## PaCe3Na4Se8 in #166
r²SCAN+rVV10 results
mean Bader charge (Na): 0.86 e
mean Bader charge (Ce): 1.76 e
mean Bader charge (Pa): 2.01 e
mean Bader charge (Se): -1.34 e

## BiCa2F in #14, O_F center
DD-RSH-CAM results
remark: further charges may be stable
transition level above valence band (0/-1): 0.07 eV
transition level below conduction band (0/-1): 1.68 eV

## Ti0.7Ta0.3O1.56N0.39/GaSb
r²SCAN with hybrid band edges results
remark: a learned potential made the glass; this method failed its lab check
electron barrier: 0.682 eV

## ZnMg3O4 in #65, Zn_Mg center, site 2a at 0 0 0, in the growth that favours it most
r²SCAN with HSE06 band edges results
formation energy with Fermi level at valence band top (charge +1): -0.63 eV
formation energy with Fermi level at valence band top (charge 0): 0.17 eV

## SnAuBa4 in #15
r2SCAN results
field gradient Vzz (Au): 28.2 ×10²¹ V/m²
field gradient's asymmetry (Au): 0.56
quadrupole coupling size (Au): 373 MHz
highest NQR line (Au): 196 MHz
field gradient's asymmetry (Sn): 0.22

## Ni2Co in #12
r²SCAN + spin-orbit coupling results
orbital moments (spins along [0.82 0 1], Co): 0.073 μB

## IrK4O5 in #79
r2SCAN results
quadrupole coupling size (Ir): 1198 MHz
highest NQR line (Ir): 599 MHz

## MnCrAs2 in #51
r²SCAN + spin-orbit coupling results
orbital moments (spins along a, Cr): -0.013 μB
orbital moments (spins along a, Mn): 0.014 μB
orbital moments (spins along b, Cr): -0.009 μB
orbital moments (spins along b, Mn): 0.020 μB